Calculated properties

## amorphous In-Zn oxide (In:Zn = 1:2), O atom (bonded to 1 In and 3 Zn at 1.91 to 2.40 Å), defect-free, quenched sample 3
r²SCAN results
remark: such values missed their lab check; a learned potential made the glass
¹⁷O C_Q: 3.09 MHz
quadrupolar asymmetry parameter η_Q: 0.87

## amorphous phase of Zr2Al2O7, one Kr atom, at one cell's bottleneck, centred 1.01 Å from the nearest atom of the undisturbed glass, closest contact Kr to O 2.64 Å
rev-vdW-DF2 on r2SCAN+rVV10 geometries results
remark: not checked against measurements; a learned potential made the glass; bonds of the glass change; the gas only turns or shifts at the saddle; the barrier is only a lower bound for its path; a lower path may be missing
activation energy of permeability (peak of the lowest-barrier path across the glass, gas-phase reference): 6.34 eV
migration energy E_m (deepest site to the peak of the lowest-barrier path across the glass): 4.45 eV

## aqueous Si(GeH3)(OH)2-GeH3 + HF reaction (Si–Ge cleavage, SiGe cluster model), 4 further explicit waters, etchant at 1 mol/L, associative path
ωB97M-V/C-PCM//B3LYP-D4 results
remark: this method missed its lab check; ωB97M-V's barriers for Ge and SiGe are far above those from measured etch rates
Gibbs energy of activation at 25 °C taken as the largest increase from the reactants or any preceding minimum: 62.4 kJ mol⁻¹
lg(k/s⁻¹) per bond from Eyring theory at 25 °C and c(etchant) = 1 mol/L: 1.9

## Al(C2H5)3/RuAl(100) (Al termination, CO precoverage 7.4 nm⁻²), 1.07 nm² cell
rev-vdW-DF2 results
remark: this method missed its lab check on clean surfaces; the layer rearranges into a lower form than its reference; it binds differently on the clean surface
ΔE_ads relative to the clean surface (positive = weaker adsorption): 0.49 eV

## a shorted capacitor of polar (Pca21) HfO2 (001) between W(110) electrodes, 8 cation planes thick, bcc W strained to fit the film, abrupt single-domain model, polarization counted from cubic fluorite, with 1/2 O removed for each outermost cation at its top interface, polarized away from the top interface
PBEsol with a finer k-mesh on r2SCAN+rVV10 geometries results
remark: not checked against measurements; includes any change in the interface's reconstruction
uncorrected energy cost of removing oxygen from the stoichiometric interface, with O2 at 0 K as reference: 4.20 eV per O removed

## gas-phase oxidative addition Ru(cymene) + HBr → RuH(cymene)Br, cymene: p-cymene
r2SCAN-D4//ωB97X-D3(BJ) (ωB97X-V for some structures) results
remark: the same calculation in ωB97M-V missed its lab check on transition metals' reaction enthalpies
enthalpy of reaction at 298 K: -289.3 kJ mol⁻¹

## gas-phase protolysis Ir(CH2CHCHCH2)Cp + HCl → Ir(CH2CHCHCH2)Cl + CpH
transition-state theory with Eckart tunneling on PBE0-D3(BJ)//ωB97X-D3(BJ) results
remark: the same calculation in ωB97M-V missed its lab check on rates
decadic logarithm of the reaction rate constant in cm³ per molecule per second at 100 °C in the high-pressure limit: -27.5
decadic logarithm of the reaction rate constant in cm³ per molecule per second at 200 °C in the high-pressure limit: -24.3
decadic logarithm of the reaction rate constant in cm³ per molecule per second at 300 °C in the high-pressure limit: -22.3
decadic logarithm of the reaction rate constant in cm³ per molecule per second at 400 °C in the high-pressure limit: -20.8

## amorphous gallium zinc oxide with an atomic Ga:Zn ratio of 1:1, Zn atom (bonded to 4 O; 3.96 Å from the defect) (the lower in coupling of 2 such) at an O vacancy holding one H (charge +1; as H on metal; the missing O was bonded to 3 Ga; nearest metals Ga at 1.9 Å, Ga at 2.4 Å, Ga at 2.8 Å, Zn at 2.9 Å and Zn at 3.4 Å)
HSE06 on r2SCAN geometries results
remark: such values missed their lab check; a learned potential made the glass
C_Q(⁶⁷Zn): -17.6 MHz

## amorphous In-Ga-Zn oxide (In:Ga:Zn = 2:3:1), In atom (neighbours O at 2.03, 2.09 and 2.10 Å; H at 1.72 Å; nearest metal In at 3.16 Å; 1.72 Å from the defect) at an O vacancy holding two H (charge 0; as two H on metals; the missing O was bonded to 2 In and 1 Ga; nearest metals Ga at 1.8 Å, In at 2.1 Å, In at 2.5 Å, Ga at 3.0 Å and Zn at 3.0 Å)
LAK on r2SCAN geometries results
remark: such values missed their lab check, which had only other elements; a learned potential made the glass
¹¹⁵In NQCC (C_Q): -300 MHz
quadrupolar asymmetry parameter η_Q: 0.53

## amorphous In-Ga oxide (In:Ga = 1:5), O atom (bonded to 1 In and 2 Ga; 3.20 Å from the defect) at an O vacancy (charge 0; the missing O was bonded to 1 In and 2 Ga; nearest metals Ga at 1.3 Å, Ga at 1.8 Å, In at 2.4 Å, Ga at 3.3 Å and Ga at 3.6 Å)
r²SCAN results
remark: such values missed their lab check; a learned potential made the glass
¹⁷O C_Q: 4.99 MHz
quadrupolar asymmetry parameter η_Q: 0.21

## Si3N4(0001) (beta phase) with surface concentrations of 6.0 × 10¹⁴ F/cm² and 6.0 × 10¹⁴ NH/cm², ligand transfer F* + SiCl2(CH3)2 → Cl* + SiFCl(CH3)2, which hands Cl to a top Si atom (originally bonded to 3 N and 1 F), 1.50 nm² cell
r2SCAN+rVV10 results
remark: this method missed its lab check on barriers
activation energy E_a, referenced to the adsorbed state: 2.21 eV
transition state energy with respect to the separated reactants: 1.79 eV
activation energy of the reverse reaction, measured from the adsorbed products: 2.14 eV
effective activation energy E_a,eff (largest uphill climb from any state to a later one, desorption included): 2.21 eV

## 4H-SiC, oxygen–carbon complex (O_i–C_i), net spin 0 μB at charge 0 and 1 μB at charge -1, in a metastable form at charge 0
HISS results
mass-weighted lattice relaxation ΔQ between the 0 and -1 charge states: 0.81 amu^½ Å
largest single-atom relaxation between charge states 0 and -1: 0.07 Å

## gas-phase dissociative electron attachment e⁻ + NbCl4(NHMe) → NbCl4 + NHMe⁻
CCSD(T)//ωB97X-D3(BJ) results
remark: not checked against measurements; some of this molecule's thresholds have a large triples correction
thermochemical reaction threshold ΔE(0 K): 2.34 eV

## extra germanium atom in an interstitial position near the boundary between HfO2/SiO2 and the (001) face of Si0.75Ge0.25 strained to match silicon, 0.9 Å into the Si0.75Ge0.25 from interface 4, the lower (001) face of Si0.75Ge0.25 against SiO2, bonded to 3 O at charge +2, bonded to 2 Si at charge -1, Fermi level at the VBM of Si0.75Ge0.25, against Ge
r²SCAN results
remark: one site in one model; not checked against measurements
formation energy, charge state +1: 2.85 eV
formation energy, charge state 0: 2.07 eV
formation energy, charge state -1: 3.43 eV

## H-terminated Ge(110) (one H per top Ge) with 0.7 O per nm² adsorbed, 1.36 nm² cell
r2SCAN+rVV10 results
remark: this method missed its lab check on level shifts
E_v of the slab's upper half relative to E_vac: -4.58 eV
local LUMO energy in the slab's upper half (vacuum level as zero): -3.56 eV

## aqueous cleavage of the Si-O bond of SiF-O at a corner of the prism Si6O9, on the edge between its two triangles, whose other corners bear H (a cluster model of SiO2) by F⁻, 3 further explicit waters, etchant at 1 mol/L, associative path
r2SCAN-D4/SMD//B3LYP-D4 results
remark: this method missed its lab check
Gibbs energy change ΔG for forming the prereaction complex from the separated reactants at 25 °C: 25.6 kJ mol⁻¹
ΔG_TS1 relative to the sum of the isolated reactants (Si–F bond making, T = 25 °C): 34.7 kJ mol⁻¹
Gibbs free energy of the first intermediate (adduct) relative to the separated reactants at 25 °C: -3.8 kJ mol⁻¹
ΔG of TS2 vs. separated reactants (Si–O formation, 25 °C): 8.6 kJ mol⁻¹
Gibbs energy ΔG of the 2nd intermediate (addition complex) relative to the infinitely separated reactants at 25 °C: 0.6 kJ mol⁻¹
G(TS3) − G(separated reactants) at 25 °C for Si–O bond breaking with 3 H transfers: 35.7 kJ mol⁻¹

## CF4/Rh(100) adsorption system
r2SCAN+rVV10//rev-vdW-DF2 results
remark: the same calculation in rev-vdW-DF2 missed its lab check on binding energies
harmonic Gibbs free energy of adsorption at 10 Pa and 200 °C: 0.81 eV
harmonic Gibbs free energy of adsorption at 10 Pa and 300 °C: 1.01 eV
harmonic Gibbs free energy of adsorption at 10 Pa and 400 °C: 1.21 eV

## HfZrO4 (Pc, No. 7), tungsten–scandium complex (WHf–ScHf), polar orthorhombic phase, Hf and Zr in alternate (001) planes, charge 0, spin 1/2, about C1 symmetry, nucleus: Zr with 7 O at 2.03 to 2.25 Å, 3.47 Å from the atom with the most spin
DD-PBE0 on HSE06 geometries results
remark: hardly checked against measurements for such a metal; the isotropic part lacks core polarization
b(⁹¹Zr) (axial hf coupling, A∥ = a + 2b): -0.46 MHz

## amorphous indium zinc oxide with an atomic In:Zn ratio of 2:1, O atom (bonded to 3 In and 1 Zn; 3.92 Å from the defect) at interstitial H (charge +1; as a hydroxyl; nearest metals Zn at 2.4 Å, In at 2.6 Å, In at 2.7 Å, In at 2.7 Å and Zn at 3.0 Å)
r²SCAN results
remark: such values missed their lab check; a learned potential made the glass; includes a lasting rearrangement of the glass
¹⁷O C_Q: 2.17 MHz
quadrupolar asymmetry parameter η_Q: 0.49

## reaction Ni(CH2CHCH2)(Cp)* → Ni(CH2CHCH)(Cp)* + H* on Ni-terminated δ-Ni2Si(100) (axes b < a < c) precovered with 22.9 Ni per nm², 1.05 nm² cell
harmonic transition-state theory on r2SCAN+rVV10//rev-vdW-DF2 results
remark: the same calculation in rev-vdW-DF2 missed its lab check on clean surfaces' barriers; may include the slab's own magnetism; an adsorbate's ring lies on the surface, and has nearly left its metal; an adsorbed state may be short-lived; the barrier may be too high, as the path starts above the reactants' lowest state; the program warned about an electronic state; may be too fast, as any rise to the separated fragments isn't counted
lg(k_fwd/s⁻¹) at 200 °C: 9.8
lg(k_fwd/s⁻¹) at 300 °C: 10.3
lg(k_fwd/s⁻¹) at 400 °C: 10.7

## elementary step N2H4* → NH2NH* + H* on Ir(211) precovered with 1.6 cyclopentadienyl groups per nm², 1.82 nm² cell
r2SCAN+rVV10//rev-vdW-DF2 results
remark: the same calculation in rev-vdW-DF2 missed its lab check on clean surfaces' barriers
activation energy from the adsorbed reactant: 0.64 eV
E_a,rev (from separately adsorbed products): 1.43 eV

## 2H-MoS2, nitrogen–carbon complex (NS–CS), 2H polytype, at the measured lattice, charge -1, C3v symmetry, local vibrational mode: the 2nd highest of 4, shared by the defect's C and N
RPBE results
harmonic wavenumber: 686 1/cm

## the aqueous conversion of [WO2(C4H3O5)(OH)]²⁻ (octahedral, singlet, ligand bound by 1 alcohol O and 2 carboxyl O) to [WO2(C4H3O5)(OH)(H2O)]²⁻ (octahedral, singlet, ligand bound by 1 alcohol O and 1 carboxyl O), balanced by liquid water; ligand, in any protonation state: L-malate
ωB97M-V/SMD//B3LYP-D4 with 12 explicit outer waters and a learned potential's vibrations results
remark: not checked against measurements; unsure by about 10 kJ/mol
standard Gibbs free energy change at 25 °C: 6.0 kJ mol⁻¹

## single Si vacancy in the near-interface region of Al2O3 on (001)-oriented Si, 8.6 Å into the Si from interface 2, the lower (001) face of Si against Al2O3, at a site bonded to 4 Si
HISS results
remark: one site in one model; shallow levels aren't counted; a nearby site is lower; a lower state of another sort isn't counted; a broken-symmetry spin state
ground-state charge state in the p-type limit (E_F at the Si VBM): 1 e
stable charge state with the Fermi level at the conduction band minimum of Si: -2 e

## bare InAs(110), etch step (*As)2(*AsBr)InBr → the surface without it + InBr(g) (InBr leaving; once the site has reacted with 1 Br2), 1.57 nm² cell
RPBE//r2SCAN+rVV10 results
remark: not checked against measurements
ΔE to the separated products: 1.14 eV

## Co(CO)3(NO)(a) → Co(CO)2(NO)(a) + CO(a) on Si-terminated CoSi2(111) with 3.6 adsorbed CO per nm², 1.12 nm² cell
RPBE//rev-vdW-DF2 results
remark: it binds differently on the clean surface; the clean surface's value is doubtful
difference in gas-referenced transition-state energy between the covered and clean surfaces (covered − clean): 0.30 eV

## Ru (P63/mmc, No. 194), Cu_Ru + N_i defect complex, 96-site supercell, 3.32 Å apart, sharing 3 host neighbours, N beside 6 Ru
r²SCAN results
shortest N-Ru interatomic distance: 2.00 Å

## AuAl2 (Fm-3m), Y migration by the vacancy mechanism, on Al's site, paired with a vacancy of Al, rich limits set by the pure elements or spontaneous vacancies, ignoring other compounds
r²SCAN results
remark: this method missed its lab check; may not be converged with the cell's size; diffusion in real samples may be far faster
Au-rich activation energy for diffusion via equilibrium vacancies: 1.68 eV
Al-rich activation energy for diffusion via equilibrium vacancies: 2.41 eV

## α-Ga2O3 (R-3c, No. 167), substitutional arsenic impurity at the oxygen site (AsO), charge +5, As relaxed off the site, like an interstitial beside a vacancy
HSE results
remark: rough, as a distortion around the defect is nearly unstable
on-site IFC of As (softest axis): 14.8 eV/Å²
middle eigenvalue of the on-site force-constant matrix of As: 25.5 eV/Å²
maximum principal value of the onsite force-constant tensor Φ_ii of the arsenic atom: 34.2 eV/Å²

## O vacancy with 2 N in place of 2 O beside it near the interface of Al2O3 on Al0.25Ga0.75N(0001), 0.8 Å into the amorphous Al2O3 from interface 1, the Ga face, (0001), of Al0.25Ga0.75N against Al2O3
HSE results
remark: one site in one model; this method missed its lab check
isotropic 14N hyperfine parameter at the most spin-polarized atom in charge state +3: 21.2 MHz

## MgO, substitutional niobium impurity at the magnesium site (NbMg), net spin 0 μB at charge +3 and 1 μB at charge +2
r²SCAN results
remark: such values missed their lab check
relaxation energy in charge state +3, from the equilibrium geometry of charge state +2: 1.19 eV
S (q = +3, from the q = +2 geometry): 15
ħω_eff, charge state q = +3, along the +3/+2 configuration coordinate: 77 meV
relaxation energy in charge state +2, from the equilibrium geometry of charge state +3: 1.21 eV
S (q = +2, from the q = +3 geometry): 15
ħω_eff, charge state q = +2, along the +3/+2 configuration coordinate: 75 meV

## amorphous SiO2 with a surface OH density of 4.1 nm⁻², band of the O-H stretch of hydrogen-bonded OH bonded to Hf and Si (one mode per cell) at the reacting site before the step O-H* + O-Hf(OH)3* → (O)2Hf(OH)2* + H2O (earlier: HfCl4 binds at O-H and loses Cl as HCl, then H2O replaces the grafted group's Cl with OH, releasing HCl (three times)), 1.5 nm² cell
r2SCAN+rVV10 results
remark: not checked against measurements; one small patch, and a learned potential made the glass
IR band intensity per simulation cell (electric field along the surface normal): 94 km/mol